Crystal & Symmetry & System & Functional & Remark & Result \\
\hline
Rh & Fm$\bar{3}$m, no. 225 & freestanding 0.67-nm-thick (110)-oriented thin film, 5 atomic layers, 300 K, current along [001] & PBEsol + non-self-consistent spin-orbit coupling on rescaled r2SCAN geometries & not checked against measurements; functionals differ widely on its moments & ballistic conductance per unit width 12.2 G₀/nm; Sharvin conductance per unit cross section G$_{Sh}$/A 1.41 ×10¹⁵ S/m²; area-normalized ballistic conductance relative to bulk 0.601; fraction of bulk conductivity at the same constant scattering time 0.295 \\
amorphous HfO$_{2}$ surface bearing 6.7 OH groups per nm² & - & reaction O-H* + Hf(NEtMe)4 → O-Hf(NEtMe)3* + HNEtMe (Hf(NEtMe)4 = tetrakis(ethylmethylamido)hafnium) at a full inhibitor layer of butanethiol (bound by BuSH + OH* → C4H9S* + H2O; 3.3 per nm²), less one molecule per cell,, 1.19 nm² cell, gas at 10 Pa & transition-state theory on HSE06-D3(BJ)//r2SCAN+rVV10 & not checked against measurements; one patch of a glass that a learned potential made; with estimated vibrations & k$_{B}$ T² d ln k/dT for the reaction from the adsorbed state at 250 °C 0.15 eV; log10 k$_{fwd}$ (k$_{fwd}$ in s⁻¹, adsorbed reactant) at 250 °C 9.6; lg(k$_{rev}$/s⁻¹), T = 250 °C 6.6; log10 of the reactive sticking probability at 250 °C -0.3 \\
bixbyite In$_{2}$O$_{3}$ & - & nearest-neighbor H$_\text{i}$–O$_\text{i}$ pair, charge 0, spin 1/2, about C1 symmetry, nucleus: O with 4 In at 2.12 to 2.26 Å and 1 O at 2.42 Å, 2.42 Å from the atom with the most spin & HSE06 hybrid DFT & this charge is never the stable one & ¹⁷O HFC principal value A$_{ii}$ (lowest in magnitude) -11.0 MHz; intermediate-magnitude principal value of the ¹⁷O hyperfine tensor -11.3 MHz; oxygen-17 hyperfine interaction tensor eigenvalue farthest from zero -67.7 MHz; core contribution to the ¹⁷O Fermi contact term 15.8 MHz \\
AlN(10$\bar{1}$0) passivated with one OH group on every outermost Al and one H atom on every outermost N & - & band of the O-H stretch of weakly hydrogen-bonded OH bonded to Al (6 modes per cell), 0.9 nm² cell & rev-vdW-DF2 & - & mean bond length ⟨r⟩ of the stretching bonds 0.976 Å \\
gas-phase dissociation GeH2Ph → GeHPh + H & - & - & PBE0-D3(BJ)//ωB97X-D3(BJ) & not checked against measurements & 0 K bond dissociation energy 2.30 eV \\
a-Si$_{2}$N$_{2}$O & - & one H2O molecule, at one cell's bottleneck, in a ring of 7 Si, 5 N and 2 O atoms, centred 1.79 Å from the nearest atom of the undisturbed glass, closest contact H to O 1.42 Å & transition-state theory on r2SCAN+rVV10 & not checked against measurements; a learned potential made the glass; may hold only below about 10^2 Pa; for the intact gas, which may also react with the glass; uncertain by an order of magnitude or more; a real film may be far more permeable & decimal logarithm of the permeability P (mol m⁻¹ s⁻¹ Pa⁻¹) of that simulation cell in the dilute-gas limit at 25 °C -63.4 \\
non-crystalline In-Zn oxide of metal composition In:Zn = 1:5 & - & Zn atom (bonded to 4 O; 2.50 Å from the defect) at interstitial H (charge +1; as a hydroxyl; nearest metals Zn at 2.5 Å, Zn at 2.5 Å, Zn at 2.6 Å, Zn at 2.7 Å and Zn at 2.8 Å) & r2SCAN meta-GGA & not checked against measurements; a learned potential made the glass; includes a lasting rearrangement of the glass; without the cell's charged background, about 0.2 eV higher per unit of positive charge; with the core hole its sign may differ & Zn 1s binding energy shift without final-state effects, relative to the Zn average in the defect-free film 0.03 eV; initial-state ΔBE(Zn 1s) vs. the same atom without the defect 0.11 eV \\
gas-phase DI process e⁻ + CF$_{3}$NO → 2e⁻ + CF$_{3}$⁺ + NO & - & parent molecule: trifluoronitrosomethane & r2SCAN-D4//ωB97X-D3(BJ) & - & thermodynamic threshold (T = 0 K) 10.60 eV \\
A-La$_{2}$O$_{3}$ & - & Mn$_\text{La}$, net spin 4 μB at charge 0 and 5 μB at charge -1 & HSE06 hybrid DFT & - & mass-weighted lattice relaxation ΔQ between the 0 and -1 charge states 9.18 amu^½ Å; maximum atomic displacement between charge states 0 and -1 0.83 Å \\
methyl-terminated amorphous SiO$_{2}$ with residual OH (2.8 Si-CH$_{3}$ and 1.4 OH per nm²), a model of SiOCH & - & reaction BuPO3H2 → O2P(OH)Bu* + H* (by O-H scission, opening one of the surface's Si-O bonds; BuPO3H2 = butylphosphonic acid), 1.45 nm² cell, gas at 10 Pa & transition-state theory on r2SCAN+rVV10 & this method missed its lab check on sticking probabilities; a lower path may exist; one patch of a glass that a learned potential made; the slab may have a lower form; with estimated vibrations & log10 of the frequency factor for reaction of the adsorbed molecule in s⁻¹ at 250 °C 11.7; log10 k$_{fwd}$ (k$_{fwd}$ in s⁻¹, adsorbed reactant) at 250 °C -4.0 \\
Ni$_{2}$Si & Pnma, no. 62 & Pt$_\text{Si}$ & PBEsol + defect scattering theory & not checked against measurements & orientationally averaged specific residual resistivity (dilute limit) 23.1 μΩ cm per at.% \\
Si at the coincidence interface of Mo(110) with Ta-terminated WC-type TaN(0001) & - & one solute atom per 1.05 nm², matched at 15:14 surface cells, rotated by 0.4°, TaN strained by 1.4% and -0.7% & r2SCAN meta-GGA & not checked against measurements; an idealized interface, with no sites tried inside the TaN; the host has moments that may be an artifact & solute segregation energy to the free TaN fracture surface relative to a substitutional site in bulk Mo (negative if bound) -0.34 eV \\
Ga + Sb system (two neutral atoms in free space) & - & lowest electronic state found & scalar-relativistic r2SCAN & - & energy gap between the two lowest electronic configurations found at 0.4 Å 0.85 eV; energy gap between the two lowest electronic configurations found at 0.45 Å 0.20 eV; energy gap between the two lowest electronic configurations found at 0.5 Å 0.83 eV; energy gap between the two lowest electronic configurations found at 0.6 Å 0.14 eV; energy gap between the two lowest electronic configurations found at 0.7 Å 0.90 eV; energy gap between the two lowest electronic configurations found at 1.8 Å 0.81 eV \\
clean α-Al$_{2}$O$_{3}$(0001) surface & - & O atom (bonded to Mo, and to Al of the surface) of intact adsorbed MoOCl4, coverage 0.73 per nm² & r2SCAN ΔSCF on r2SCAN+rVV10 geometries & its lab check passed, but had no case like this; partly dissociated, with a bond stretched by over 18%; a bond of the surface opens & ΔBE_initial(O 1s) vs. substrate peak 3.47 eV \\
gaseous SiH3SiH⁺ & - & doublet, cation of: silylsilylene & ωB97X-D3(BJ) & - & charge of the central silicon atom in the Hirshfeld scheme 0.64 e; Hirshfeld partial charge on the terminal hydrogen bound to the central silicon 0.00 e; total charge of the silyl moiety in the Hirshfeld scheme 0.35 e; Hirshfeld spin population on the central Si atom 0.76; Hirshfeld spin on the terminal H bound directly to the central Si 0.05; spin population on the SiH3 fragment from Hirshfeld analysis 0.18 \\
amorphous In-Ga-Zn-O (In:Ga:Zn = 1:1:2) & - & Ga atom (bonded to 4 O; 3.90 Å from the defect) at interstitial H (charge -1; as H on metal; nearest metals Zn at 1.7 Å, In at 1.9 Å, Zn at 2.7 Å, Ga at 2.9 Å and Zn at 3.4 Å) & LAK on r2SCAN geometries & such values missed their lab check; a learned potential made the glass; usually not the lowest form at this charge; includes a lasting rearrangement of the glass & ⁷¹Ga NMR quadrupolar coupling parameter C_Q 14.7 MHz \\
missing O atom near the interface of amorphous HfO$_{2}$ with amorphous InGa$_{3}$Zn$_{2}$O$_{8}$ & - & 4.1 Å into the amorphous InGa3Zn2O8 from interface 1, at a site bonded to 1 Ga + 2 In & HSE06 hybrid DFT & one site in one model; a nearby site is lower; a lower structure may be missing; this method missed its lab check & spacing of the (q/q−1) and (q+1/q) charge transition levels, U_eff = ε(q/q−1) − ε(q+1/q), at q = +1 -0.44 eV \\
Si(001)–SiO$_{2}$ interface model 2 & - & Si atom (bonded to 1 H at 1.48 Å, 2 O at 1.61 to 1.64 Å and 1 Si at 2.36 Å; bonded to the added H; 0.6 Å into the Si from the interface) at a regular Si-Si bond with added 2 H (charge 0; 1.3 Å into the Si from the interface) in a stack & r2SCAN ΔSCF on HSE06 geometries & atoms' shifts narrowly missed their lab check; one small model of the interface; atoms move off their sites; the named bond stays whole, and another breaks; the frozen core made Si's shifts 12% too large in test molecules & Si 2p core-level shift (CLS) referenced to the same atom in the defect-free cell 0.12 eV \\
GaAs & F$\bar{4}$3m, no. 216 & interstitial hydrogen atom at a (110)-oriented antiphase boundary, after sliding sideways from the ideal structure, charge +1 & PBEsol on rescaled r2SCAN geometries (VASP) & not checked against measurements & E$_{seg}$ at the most favorable fault site, negative for attraction to the fault -0.638 eV \\
amorphous InGaZnO$_{4}$ & - & O atom (bonded to 2 Ga and 1 Zn at 1.84 to 1.95 Å), defect-free, quenched sample 1 & r2SCAN meta-GGA & such values missed their lab check; a learned potential made the glass & ¹⁷O QCC (C_Q) 5.11 MHz; asymmetry parameter η of the electric field gradient tensor 0.13 \\
ligand dissociation over Si-terminated Mo$_{3}$Si(110) (*Mo((CH$_{3}$)$_{3}$CN) → *Mo + *(CH$_{3}$)$_{3}$CN) & - & - & harmonic transition-state theory on r2SCAN+rVV10//rev-vdW-DF2 & the same calculation in rev-vdW-DF2 missed its lab check on barriers & log₁₀ of the forward rate constant k$_{f}$ (s⁻¹) at 200 °C -0.7; log₁₀ of the forward rate constant k$_{f}$ (s⁻¹) at 300 °C 1.7; log₁₀ of the forward rate constant k$_{f}$ (s⁻¹) at 400 °C 3.3; log10 k$_{b}$ (s⁻¹ per site, unit coverages) at 300 °C 6.7 \\
an adlayer of atomic Mo on Si-terminated hexagonal MoSi2(10-11) & - & 1.07 nm² cell & rev-vdW-DF2 & not checked against measurements; the surface itself rearranges; at best metastable in rev-vdW-DF2; lies above a mixture of thinner and denser layers in rev-vdW-DF2; may be far too high, as forms that rebuild the surface were set aside & average formation energy per adsorbate at a coverage of 11.2 nm⁻², relative to bulk Mo 0.76 eV; average formation energy per adsorbate at a coverage of 13.1 nm⁻², relative to bulk Mo 0.73 eV \\
pristine p(2×2)-reconstructed Si(100) with buckled dimers & - & surface Si atom (bonded to 3 Si, and to Sn of the adsorbate; 0.3 Å below the adsorbate-free surface's top heavy atom) beside reacted SnCl4 (split into Cl2Sn (on Si) and 2 × Cl (on Si)), coverage 0.85 per nm² & HSE06 ΔSCF on r2SCAN+rVV10 geometries & its lab check passed, but had no case like this; other products may be lower & Si 2p3/2 BE (vs. E$_{vac}$ of the adsorbate-free surface, one-point calibration to experiment) 104.47 eV; Si 2p3/2 binding energy shift relative to the substrate peak 0.17 eV \\
reaction of the F⁻ anion with SiF$_{3}$–OSi(OH)$_{3}$ (model compound for SiO$_{2}$) that cleaves the Si–O linkage in water & - & 3 further explicit waters, etchant at 1 mol/L, associative path & PBE0-D3(BJ)/SMD//B3LYP-D4 & this method missed its lab check & Gibbs free energy of activation ΔG‡ at 25 °C for the greatest climb from the reactants or any previously reached minimum 42.9 kJ/mol; log10 k (Eyring, per bond, k in s⁻¹, 25 °C, 1 M etchant) 5.3 \\
amorphous In-Ga-Zn-O (In:Ga:Zn = 3:1:2) & - & In atom (with a share of the trapped electrons; neighbours O at 2.23, 2.25, 2.28 and 2.30 Å; nearest metal Zn at 3.10 Å; 1.66 Å from the defect) at an O vacancy holding one H (charge -1; as H on metal; the missing O was bonded to 3 In and 1 Zn; nearest metals In at 1.7 Å, In at 2.1 Å, In at 2.5 Å, In at 2.7 Å and Zn at 3.7 Å) & LAK on r2SCAN geometries & such values missed their lab check, which had only other elements; a learned potential made the glass; it may ionize in a larger cell; metals trap two of the electrons, and in HSE06 such forms are almost never as stable as charge +1; the sign means little, as η is near 1 & ¹¹⁵In C_Q 87 MHz; asymmetry parameter η of the electric field gradient tensor 0.96 \\
O-atom transfer VOCl$_{3}$(g) + CO(g) → VCl$_{3}$(g) + CO$_{2}$(g) & - & - & CCSD(T)//ωB97X-D3(BJ) & the same calculation in ωB97M-V missed its lab check on transition metals' reaction enthalpies & enthalpy change from reactants to products at 298 K 34.6 kJ/mol \\
bare TiSi$_{2}$ (C54) (001) & - & reaction [C4H7O]* + Ru(tmm)(CO)3 → [C4H7O]Ru(tmm)(CO)2* + CO (Ru(tmm)(CO)3 = tricarbonyl(trimethylenemethane)ruthenium) at a full inhibitor layer of butanal (bound by butanal → C4H7O* + H*; 3.8 per nm²), 1.57 nm² cell, gas at 10 Pa & transition-state theory on r2SCAN+rVV10 & not checked against measurements; from a constrained structure, not a true saddle; the constraint may raise the top; the slab has a lower form; with estimated vibrations & log10(net TOF / s⁻¹) at 150 °C, without competing reactions -23.5; log10(net TOF / s⁻¹) at 250 °C, without competing reactions -19.4; log10(net TOF / s⁻¹) at 350 °C, without competing reactions -16.6 \\
HfZrO$_{4}$ & P2$_{1}$, no. 4 & Ta$_\text{Zr}$, an ordered alloy, with the pure elements as reservoirs & HSE06 hybrid DFT & a hybrid suits this metal reservoir poorly; not checked against measurements & ΔH$_{f}$ (E$_{F}$ = E$_{VBM}$ + E$_{g}$/2) 1.55 eV; preferred defect charge q with the electron chemical potential at mid-gap 1 e; defect formation energy at the valence band maximum (q = +1) -1.32 eV; defect formation energy at the valence band maximum (q = 0) 3.35 eV; defect formation energy at the valence band maximum (q = -1) 8.47 eV \\
ZrO$_{2}$:Sr (Pca2₁, 3.12% cation-site substitution, 1.56% of O sites vacant for charge balance) & - & (111) film at +2% biaxial strain, one quasi-random Zr31SrO63 cell, uniform polarization reversal with oxygen crossing the cation planes, through Pbcm & r2SCAN+rVV10 & this method missed its lab check; real films switch at far lower fields & forward intrinsic coercive field (maximum-slope estimate from the switching path) 16.0 MV/cm; intrinsic coercive field from max. dE/dP along the path, backward switching 14.2 MV/cm \\
P42/nmc-phase Hf$_{0.5}$Zr$_{0.5}$O$_{2}$ whose cation sites are 6.25% Zn and whose O sites are 3.12% vacant, the vacancies compensating the dopant & - & stress-free, one quasi-random Hf15Zr15Zn2O62 cell & DFT-LDA & not checked against measurements & calculated band gap (counting any defect levels) 3.94 eV \\
Cu$_{5}$Sn$_{2}$S$_{7}$ & C2, no. 5 & r2SCAN structure, axes b < c < a & r2SCAN meta-GGA & - & average Fermi velocity 3.08 ×10⁵ m/s \\
the reaction TiCpCl3* + AlCl3* → TiCpCl2* + AlCl4* on Al-terminated γ-TiAl(110) & - & - & harmonic transition-state theory on optB88-vdW//rev-vdW-DF2 & the same calculation in rev-vdW-DF2 missed its lab check on barriers; DFT didn't follow the whole path; further bonds break past the saddle & base-10 logarithm of the per-site forward rate constant in s⁻¹ at 200 °C and unit coverages 8.0; base-10 logarithm of the per-site forward rate constant in s⁻¹ at 300 °C and unit coverages 8.5; base-10 logarithm of the per-site forward rate constant in s⁻¹ at 400 °C and unit coverages 8.9; log10 k$_{b}$ (s⁻¹ per site, unit coverages) at 300 °C 5.8 \\